DFT results

## magnesium at the Σ5 [001](310) symmetrical tilt grain boundary in fcc copper, substitutional solute on the Cu site, 1.24 atoms nm⁻²
PBEsol + Landauer transport results
remark: the same calculation in r2SCAN missed its lab check on pure metals' clean boundaries; may not be converged
impurity-induced excess boundary resistance (resistance × area): -0.004 fΩ m²
resistance–area product (RA): 0.148 fΩ m²
electron reflection coefficient R (mean): 14.5 %
areal Landauer conductance: 0.9814 ×10¹⁵ S/m²

## bcc-Mo Σ11[1-10](113) STGB with Cl impurities, interstitial segregant, 1.01 atoms/nm² of boundary
LAK + Landauer transport results
remark: the same calculation in r2SCAN missed its lab check on pure metals' clean boundaries; may not be converged
impurity-induced excess boundary resistance (resistance × area): 0.099 fΩ m²
resistance–area product (RA): 1.01 fΩ m²
electron reflection coefficient R (mean): 54.2 %
areal Landauer conductance: 0.5378 ×10¹⁵ S/m²

## Al at the (10-11)[1-210] symmetric tilt grain boundary in hcp Ru, substitutional solute on the Ru site, 7.6 atoms nm⁻²
r2SCAN + Landauer transport results
remark: this method missed its lab check on pure metals' clean boundaries; may not be converged
impurity-induced excess boundary resistance (resistance × area): 0.267 fΩ m²
resistance–area product (RA): 0.551 fΩ m²
electron reflection coefficient R (mean): 47.2 %
areal Landauer conductance: 0.8572 ×10¹⁵ S/m²